Computed values

We ran HSE06 on Ru2TaZr (Fm-3m, #225) and found that its min. optical phonon freq. at Γ (imag. as negative) is 149.6 cm⁻¹.

We ran PBEsol on 2H delafossite CuYO2 (ε = +1.6% along [0001], all other strain components zero) and found that its min. optical phonon freq. at Γ (imag. as negative) is 44.08 cm⁻¹, its mean high-frequency relative permittivity is 5.028, its static refractive index n(0) averaged over directions is 2.242 and its extraordinary minus ordinary refractive index is -0.119.

We ran rVV10 on PtHfS3Te (P3m1, #156) and found that its min. optical phonon freq. at Γ (imag. as negative) is 22.29 cm⁻¹.

When Zn3Mg3S2Te4 (P3m1, #156) (with the lattice vectors of Cd3Zn3S2Te4) is calculated with PBEsol, the min. optical phonon freq. at Γ (imag. as negative) is 23.71 cm⁻¹.